Calculated properties

r2SCAN+rVV10 run on C₂₄H₁₆Cu₄N₃₀ (P1̄, triclinic) finished: depth of the opposite-spin VBM below the overall VBM = 0.26 eV, fully spin-polarised energy range at the bottom of the conduction band = 0.26 eV
r2SCAN run on Ga₂Mn₆Sn₄Y (P6/mmm, hexagonal) finished: heat of formation = -0.24 eV/atom
r2SCAN+rVV10 run on BaBi₂CaZn (Cmc2₁, orthorhombic) finished: formation energy relative to the convex hull = 0.0 meV atom⁻¹, cohesive energy Ec = 3.13 eV/atom, calculated density = 6.71 g/cm^3, ΔEf with SOC = -0.869 eV/atom
r2SCAN+rVV10 run on Ba₂Li₂PSb (P6̄m2, hexagonal) finished: average partial charge on lithium by Bader partitioning = 0.85 e, average partial charge on barium by Bader partitioning = 1.28 e, average partial charge on antimony by Bader partitioning = -2.12 e, average partial charge on phosphorus by Bader partitioning = -2.15 e
r2SCAN run on CaCo3Rh3As4 (P-6m2) finished: plasma frequency ωp = 1.35 eV, rms electron group velocity at EF = 1.45 ×10⁵ m/s, ρ0λ product = 42.5 ×10⁻¹⁶ Ω m², minimum plasma energy ħω_p = 1.23 eV, plasma frequency along the direction where it is highest = 1.56 eV, resistivity × MFP along the best axis = 34.3 ×10⁻¹⁶ Ω m²
r2SCAN run on Nb₃O₂₄P₆Zr (R3, rhombohedral) finished: depth of the opposite-spin VBM below the overall VBM = 3.56 eV, fully spin-polarised energy range at the bottom of the conduction band = 0.14 eV
r2SCAN+rVV10 run on Cl₂CrF₄ (C2/m, monoclinic) finished: Fermi-level density of states = 0.47 per eV per atom
r2SCAN+rVV10 run on Cl₁₂Cs₄PbSn₃ (Im3̄m, cubic) finished: zz component of the Cs electric-field-gradient tensor in its principal axis system = 0.36 ×10²¹ V/m², ηQ(Cs) = 0.00, absolute value of the nuclear quadrupole coupling constant of cesium = 0.030 MHz, highest-frequency Cs NQR line = 0.006 MHz, zz component of the Pb electric-field-gradient tensor in its principal axis system = 0.00 ×10²¹ V/m², zz component of the Sn electric-field-gradient tensor in its principal axis system = 0.094 ×10²¹ V/m²